r2SCAN gives Be(OH)2 [P212121] (remark: signs depend on the cell's orientation) a piezoelectric stress coefficient (e14) of 0.34 C/m², a piezoelectric stress coefficient (e25) of 0.26 C/m² and a piezoelectric stress coefficient (e36) of 0.46 C/m².

r²SCAN+rVV10 and r²SCAN predicts that AgCd2GaTe4 (silver cadmium gallium telluride) [I-42m, #121] (remark: signs depend on the cell's orientation) has a piezoelectric stress coefficient (e14) of -0.11 C/m² and a piezoelectric stress coefficient (e36) of -0.02 C/m².

r2SCAN gives RuSeS [Pmn2_1, #31] (remark: signs depend on the cell's orientation) a piezoelectric stress coefficient (e15) of 0.05 C/m², a piezoelectric stress coefficient (e24) of 0.07 C/m², a piezoelectric stress coefficient (e31) of -0.07 C/m², a piezoelectric stress coefficient (e32) of 0.02 C/m² and a piezoelectric stress coefficient (e33) of -0.20 C/m².

r²SCAN+rVV10 and r²SCAN predicts that K6CdTe4 (potassium cadmium telluride) [P6_3mc, #186] (remark: signs depend on the cell's orientation) has a piezoelectric stress coefficient (e15) of 0.02 C/m², a piezoelectric stress coefficient (e31) of 0.14 C/m² and a piezoelectric stress coefficient (e33) of -0.46 C/m².

r2SCAN gives Na4UO2(CO3)3 [Cc] (remark: signs depend on the cell's orientation) a piezoelectric stress coefficient (e31) of -0.18 C/m², a piezoelectric stress coefficient (e32) of 0.07 C/m², a piezoelectric stress coefficient (e33) of -0.04 C/m² and a piezoelectric stress coefficient (e35) of -0.02 C/m².

r²SCAN+U and HSE06 gives CuNiV4O12 (copper nickel vanadium oxide) [C2, #5] (remark: signs depend on the cell's orientation) a piezoelectric stress coefficient (e34) of 0.00 C/m² and a piezoelectric stress coefficient (e36) of -0.22 C/m².

r2SCAN gives stannite CuZn2InS4 [I-42m] (remark: signs depend on the cell's orientation) a piezoelectric stress coefficient (e14) of 0.15 C/m² and a piezoelectric stress coefficient (e36) of 0.23 C/m².

r²SCAN and HSE06 predicts that Zn2MnWN4 (zinc manganese tungsten nitride) [I-42m, #121] (remark: signs depend on the cell's orientation) has a piezoelectric stress coefficient (e14) of -0.22 C/m² and a piezoelectric stress coefficient (e36) of -0.50 C/m².

r2SCAN gives intermetallic MgZrNi2Bi2 [I-42d, #122] (remark: signs depend on the cell's orientation) a piezoelectric stress coefficient (e14) of 0.02 C/m² and a piezoelectric stress coefficient (e36) of 0.10 C/m².

r²SCAN+rVV10 and r²SCAN gives ordered Cd0.5Zn0.5Te [I-42d, #122] (remark: signs depend on the cell's orientation) a piezoelectric stress coefficient (e14) of 0.04 C/m² and a piezoelectric stress coefficient (e36) of 0.03 C/m².

r²SCAN+rVV10 and r²SCAN gives POF [P2_1, #4] (remark: signs depend on the cell's orientation) a piezoelectric stress coefficient (e34) of -0.05 C/m² and a piezoelectric stress coefficient (e36) of 0.15 C/m².

r2SCAN predicts that Zn2Sn2AsP3 [C2, #5] (remark: signs depend on the cell's orientation) has a piezoelectric stress coefficient (e34) of 0.02 C/m² and a piezoelectric stress coefficient (e36) of 0.03 C/m².

r2SCAN gives Sr8PtSi2O14 [C2, #5] (remark: signs depend on the cell's orientation) a piezoelectric stress coefficient (e34) of 0.27 C/m² and a piezoelectric stress coefficient (e36) of 0.04 C/m².

r2SCAN gives Bi3(Se2O5)(SeO3)3F [P2_1, #4] (remark: signs depend on the cell's orientation) a piezoelectric stress coefficient (e34) of -0.11 C/m² and a piezoelectric stress coefficient (e36) of 0.05 C/m².

r²SCAN+U and HSE06 gives CrTa2O5N [Pmn2_1, #31] (remark: signs depend on the cell's orientation) a piezoelectric stress coefficient (e15) of -1.55 C/m², a piezoelectric stress coefficient (e24) of -1.13 C/m², a piezoelectric stress coefficient (e31) of -0.70 C/m², a piezoelectric stress coefficient (e32) of -0.44 C/m² and a piezoelectric stress coefficient (e33) of -0.61 C/m².

r2SCAN predicts that SrGe3S4 [Pm] (remark: signs depend on the cell's orientation) has a piezoelectric stress coefficient (e31) of -0.35 C/m², a piezoelectric stress coefficient (e32) of 0.78 C/m², a piezoelectric stress coefficient (e33) of 0.35 C/m² and a piezoelectric stress coefficient (e35) of 0.02 C/m².

r²SCAN+rVV10 and r²SCAN gives cadmium(II) telluride [P6_422, #181] (remark: signs depend on the cell's orientation) a piezoelectric stress coefficient (e14) of 0.31 C/m².

r²SCAN and HSE06 gives V4O5(AsO4)2 [P1, #1] (remark: signs depend on the cell's orientation) a piezoelectric stress coefficient (e31) of -0.11 C/m², a piezoelectric stress coefficient (e32) of -0.03 C/m², a piezoelectric stress coefficient (e33) of -0.63 C/m², a piezoelectric stress coefficient (e34) of 0.06 C/m², a piezoelectric stress coefficient (e35) of 0.01 C/m² and a piezoelectric stress coefficient (e36) of -0.31 C/m².

r2SCAN gives SrNbAsO6 [P312] (remark: signs depend on the cell's orientation) a piezoelectric stress coefficient (e14) of -0.19 C/m² and a piezoelectric stress coefficient (e22) of 0.22 C/m².

r²SCAN+rVV10 and r²SCAN predicts that ordered SnTe0.25S0.75 [Pm, #6] (remark: signs depend on the cell's orientation) has a piezoelectric stress coefficient (e31) of 0.00 C/m², a piezoelectric stress coefficient (e32) of 0.00 C/m², a piezoelectric stress coefficient (e33) of -0.79 C/m² and a piezoelectric stress coefficient (e35) of 0.26 C/m².

r²SCAN+U and HSE06 gives LuCrO4 (lutetium chromium oxide) [I4_122, #98] (remark: signs depend on the cell's orientation) a piezoelectric stress coefficient (e14) of -0.13 C/m².

r²SCAN+U and HSE06 predicts that MgZnNiTi3O9 [P3, #143] (remark: signs depend on the cell's orientation) has a piezoelectric stress coefficient (e11) of -0.13 C/m², a piezoelectric stress coefficient (e14) of -0.02 C/m², a piezoelectric stress coefficient (e15) of -0.10 C/m², a piezoelectric stress coefficient (e22) of -0.01 C/m², a piezoelectric stress coefficient (e31) of -0.13 C/m² and a piezoelectric stress coefficient (e33) of 0.04 C/m².

r2SCAN predicts that CsSi(P2O7)F [P2_1, #4] (remark: signs depend on the cell's orientation) has a piezoelectric stress coefficient (e14) of -0.01 C/m², a piezoelectric stress coefficient (e16) of -0.14 C/m², a piezoelectric stress coefficient (e21) of -0.25 C/m², a piezoelectric stress coefficient (e22) of -0.07 C/m², a piezoelectric stress coefficient (e23) of -0.21 C/m² and a piezoelectric stress coefficient (e25) of -0.01 C/m².

r2SCAN gives YBi(PO4)2 [I-4m2] (remark: signs depend on the cell's orientation) a piezoelectric stress coefficient (e15) of 0.48 C/m² and a piezoelectric stress coefficient (e31) of 0.61 C/m².

r²SCAN+U and HSE06 predicts that TaMo2O8 (tantalum molybdenum oxide) [Cm, #8] (remark: signs depend on the cell's orientation) has a piezoelectric stress coefficient (e11) of -0.55 C/m², a piezoelectric stress coefficient (e12) of 0.60 C/m², a piezoelectric stress coefficient (e13) of -0.21 C/m², a piezoelectric stress coefficient (e15) of -0.50 C/m², a piezoelectric stress coefficient (e24) of -0.24 C/m² and a piezoelectric stress coefficient (e26) of 0.08 C/m².

r2SCAN predicts that Ga4AsP3 [P-43m] (remark: signs depend on the cell's orientation) has a piezoelectric stress coefficient (e14) of 0.17 C/m².

r²SCAN+rVV10 and r²SCAN gives CuAlP2S6 [R3, #146] (remark: signs depend on the cell's orientation) a piezoelectric stress coefficient (e11) of 0.17 C/m², a piezoelectric stress coefficient (e14) of -0.01 C/m², a piezoelectric stress coefficient (e15) of 0.06 C/m², a piezoelectric stress coefficient (e22) of -0.08 C/m², a piezoelectric stress coefficient (e31) of -0.06 C/m² and a piezoelectric stress coefficient (e33) of 0.10 C/m².

r2SCAN gives Cs3(NH3)4F3 [I-43d, #220] (remark: signs depend on the cell's orientation) a piezoelectric stress coefficient (e14) of 0.05 C/m².

r²SCAN+rVV10 and r²SCAN predicts that AgInTeS [Cc] (remark: signs depend on the cell's orientation) has a piezoelectric stress coefficient (e11) of -0.03 C/m², a piezoelectric stress coefficient (e12) of 0.07 C/m², a piezoelectric stress coefficient (e13) of 0.05 C/m², a piezoelectric stress coefficient (e15) of -0.23 C/m², a piezoelectric stress coefficient (e24) of 0.24 C/m² and a piezoelectric stress coefficient (e26) of 0.05 C/m².

r2SCAN predicts that TaTeO5 [P1] (remark: signs depend on the cell's orientation) has a piezoelectric stress coefficient (e11) of -0.62 C/m², a piezoelectric stress coefficient (e12) of -0.91 C/m², a piezoelectric stress coefficient (e13) of -0.83 C/m², a piezoelectric stress coefficient (e14) of 0.54 C/m², a piezoelectric stress coefficient (e15) of 0.50 C/m² and a piezoelectric stress coefficient (e16) of -0.74 C/m².

r2SCAN predicts that YScV2O8 (yttrium scandium vanadium oxide) [I-4m2, #119] (remark: signs depend on the cell's orientation) has a piezoelectric stress coefficient (e15) of -0.01 C/m² and a piezoelectric stress coefficient (e31) of -0.44 C/m².

r2SCAN predicts that lanthanum yttriate [C2, #5] (remark: signs depend on the cell's orientation) has a piezoelectric stress coefficient (e34) of -0.02 C/m² and a piezoelectric stress coefficient (e36) of -0.02 C/m².